| formula | symmetry | method | E_vac − E_F [eV] |
|---|---|---|---|
| Hf5Ge3(10-12) slab | P63/mcm, No. 193 | r2SCAN | 3.96 |